When Na6TePo2 (space group No. 71) is calculated with r2SCAN, the unit-cell parameter a is 5.232 angstrom, the unit cell dimension b is 7.401 angstrom, the c is 15.69 angstrom, the ρ_calc is 3.736 g/cc, the average nearest-neighbour interatomic distance is 3.179 angstrom and the mean separation ⟨d⟩ between sodium and its 4 closest neighbors is 3.204 angstrom. We ran PBEsol on In2PdNi intermetallic (space group No. 123) and found that its lowest zone-centre optic mode frequency (negative when imaginary) is 44.34 1/cm. When SnGe3S8 (space group No. 5) is calculated with PBEsol, the polycrystalline longitudinal elastic wave velocity vl is 3.216 km s⁻¹, the aggregate shear-wave velocity VS is 1.873 km s⁻¹ and the Debye temperature from elastic wave velocities is 212.8 K. When In2GaAlSb2As2 (space group No. 1) is calculated with HSE06, the mean atomic volume is 29 Å³ per atom. We ran r2SCAN on magnesium zinc oxide (Mg2ZnO3) (space group No. 164) and found that its mean atomic volume is 9 Å³ per atom. We ran r2SCAN on CsRb3K2As2 (space group P3m1) (+1% uniaxial strain along [0001]) and found that its lowest zone-centre optic mode frequency (negative when imaginary) is 37.68 1/cm. When silver erbium sulfide (AgErS2) (space group No. 166) is calculated with WC, the net spin moment is 0.7 μB/atom. When AgIn5 intermetallic (space group No. 189) is calculated with HSE06 (remark: doubtful: it relaxed to a cell whose proportions differ from the given one's by over 8%), the theoretical band gap is 0.0 eV. When cesium gold iodide (Cs3Au2I) (space group No. 123) is calculated with r2SCAN, the unit-cell parameter a is 4.412 angstrom, the c is 13.14 angstrom, the ρ_calc is 5.970 g/cc and the average nearest-neighbour interatomic distance is 3.784 angstrom. We ran rVV10 on Ge2S3Te (space group No. 156) and found that its DOS within ~0.2 eV of EF is 0.387 states/eV per atom. We ran r2SCAN on RuRh2Al3 intermetallic (space group No. 123) and found that its lowest zone-centre optic mode frequency (negative when imaginary) is 122.1 1/cm. We ran r2SCAN+SOC on Ti4Si3Ge (space group No. 8) (remark: doubtful: it includes the strain energy of another functional's geometry) and found that its formation enthalpy is -0.7 eV atom⁻¹. We ran HSE06 on Cd4MgS5 (space group I-4m2) and found that its mean atomic volume is 25 Å³ per atom. When InSbTe2 (space group No. 12) is calculated with SevenNet-0 (machine-learned potential), the mean atomic volume is 34 Å³ per atom. When MgSiO3 (space group R3c) is calculated with r2SCAN, the directionally averaged hole effective mass (harmonic mean) is 1.786 m_e. We ran PBEsol on PtRh2Al4 intermetallic (space group No. 65) and found that its bulk elastic modulus is 176 GPa. We ran HSE06 on Na2MgSbH (space group P4/mmm) (remark: doubtful: it includes the strain energy of another functional's geometry) and found that its formation enthalpy is -0.3 eV atom⁻¹. We ran PBEsol on cesium potassium sulfide (Cs3KS2) (space group No. 115) and found that its theoretical band gap is 1.9 eV. When TiNb4 (space group R-3m) is calculated with HSE12, the DOS within ~0.2 eV of EF is 0.914 states/eV per atom. When In5P4Sb (space group No. 119) is calculated with PBEsol, the Hill shear modulus is 28.18 GPa, the Hill-averaged Young's modulus is 73.16 GPa, the elastic stiffness coefficient c11 is 104.5 GPa, the elastic stiffness coefficient c12 is 29.98 GPa, the elastic stiffness coefficient c13 is 47.67 GPa and the elastic stiffness coefficient c33 is 83.95 GPa. We ran mBEEF on Nb2Ru2CN (space group No. 44) and found that its DOS within ~0.2 eV of EF is 0.763 states/eV per atom. When lanthanum indium bismuth telluride (LaIn2BiTe4) (space group No. 10) ((001) biaxial strain, ε = +3.6%) is calculated with SCAN, the theoretical band gap is 0.0 eV. We ran r2SCAN+SOC on Cs2GeP2 (space group Ibam) (-2.4% biaxial strain in the (100) plane) and found that its energy relative to the unstrained structure is 7.181 meV per atom and its mean in-plane normal stress in the tension-positive convention is -1.409 GPa. When gallium vanadate (GaVO4) (space group No. 63) is calculated with PBEsol+DMFT, the largest screened d-shell local moment in the paramagnetic phase is 0.000 Bohr magnetons and the largest instantaneous d-shell moment m_inst is 1.474 Bohr magnetons. We ran PBEsol on Pb3Hg2ZnS6 (space group P3m1) and found that its directionally averaged hole effective mass (harmonic mean) is 0.284 m_e. When Ga2Al2NSb3 (space group No. 160) is calculated with PET-OMat-S (machine-learned potential), the lowest zone-centre optic mode frequency (negative when imaginary) is -65.61 1/cm. When MgZnCd2S2Se2 (space group Pm) is calculated with SevenNet-0+D3(BJ) (machine-learned potential), the aggregate shear-wave velocity VS is 1.842 km s⁻¹ and the Debye temperature from elastic wave velocities is 212.7 K. We ran PBEsol on ZrPd3Au2 intermetallic (space group No. 65) ((001) biaxial strain, ε = -1%) (remark: without LO-TO splitting) and found that its highest Γ-point phonon frequency is 206 1/cm. We ran PBEsol on Au2ZnGeS4 (space group No. 121) (remark: without LO-TO splitting) and found that its highest Γ-point phonon frequency is 345 1/cm. We ran LDA on WTa (space group Fd-3m) (remark: doubtful) and found that its average Fermi velocity is 7.224 10⁵ m/s. When BaB2GeO6 (space group No. 148) (+1.5% strain applied along the [0001] axis) is calculated with PBEsol, the energy relative to the unstrained structure is 0.665 meV per atom and the σ (uniaxial, tension positive) is 1.233 GPa. When platinum manganese (MnPt) (space group No. 51) is calculated with r2SCAN+rVV10, the formation enthalpy is -0.7 eV atom⁻¹.